Calculated properties

Q: What does HSE06 under pressure (with r²SCAN's cells and pressures) give for CaSe (space group P63/mmc)?
A: The least direct HSE06 gap's slope with the logarithm of the volume is 0.81 eV.

Q: What does HSE06 under pressure (with r²SCAN's cells and pressures) give for rhombohedral As1 F6 In1 (space group R-3)?
A: The least direct HSE06 gap's slope with the logarithm of the volume is 3.74 eV.

Q: What does HSE06 under pressure (with r²SCAN's cells and pressures) give for TlVF6 (space group R-3)?
A: The least direct HSE06 gap's slope with the logarithm of the volume is 1.52 eV.